* stishovite (SiO2) (space group No. 136), Li-for-Si substitution (Li_Si), 1 of 8 replaced: LDA (remark: doubtful: the moment doesn't fit the electron count, so bands are partly filled on this k-mesh) M_tot per cell 1.74 μB, largest on-site spin moment 0.155 μB
* Ag1 Ca1 La1 Y1(110) surface (space group No. 99), t_film = 7.7 Å: PBEsol density of electronic states g(E) within roughly 0.2 eV on either side of the Fermi level 1.375 states/eV per atom
* SrPt2InSb (space group P21/m), (010) surface, 6.8 Å film: HSE06 theoretical band gap Eg 0.0 eV
* Ag2 I4 Te1(100) surface (space group No. 87), t_film = 12.0 Å: HSEsol CBM depth below vacuum 4.9 eV
* C4 Mo1 Si1 Ti2 (space group No. 156), Sb-for-Si substitution (Sb_Si) (site 1 of 2), 1 of 6 replaced: r2SCAN energy of substitution 2.1 eV
* Mo2 Si3 Ta2 W1 (space group No. 15), Pb-for-Ta substitution (Pb_Ta), 1 of 8 replaced: r²SCAN+SOC (remark: doubtful: it includes the strain energy of another functional's geometry) energy of substitution 5.1 eV
* S1 Se1 Te1 Zn3(100) surface (space group No. 44), t_film = 8.1 Å: PBEsol CBM depth below vacuum 3.7 eV
* CsB2TaO6 (space group Pmn21), Re substituting for Ta, 1 in 4: PBEsol0 (remark: doubtful: the run may have ended in a false, metastable or unconverged electronic or spin state) theoretical largest Eg near the Fermi energy 1.793 eV, theoretical energy gap between occupied and unoccupied states 0.000 eV